Computed values

GGA-PBEsol run on Ga2O3 [C2/m, No. 12], β-Ga2O3 structure, b < c < a, β = 104°, uniaxial compression along [001], all other stress components relaxed (remark: past the first instability in r2SCAN) finished: true compressive stress (at 24% compressive strain) = 84.8 GPa, true compressive stress (at 26% compressive strain) = 98.2 GPa, true compressive stress (at 27% compressive strain) = 101.5 GPa, true compressive stress (at 28% compressive strain) = 101.5 GPa, true compressive stress (at 28.5% compressive strain) = 101.7 GPa, true compressive stress (at 29% compressive strain) = 103.1 GPa
RPBE run on ZrN [Fm-3m, No. 225], under uniaxial compression along [100], all other stress components relaxed (remark: past the first instability in r2SCAN) finished: true compressive stress (at 14% compressive strain) = 146.6 GPa, true compressive stress (at 16% compressive strain) = 185.8 GPa, true compressive stress (at 18% compressive strain) = 229.8 GPa, true compressive stress (at 20% compressive strain) = 276.4 GPa, true compressive stress (at 22% compressive strain) = 308.9 GPa, true compressive stress (at 22.8% compressive strain) = 313.9 GPa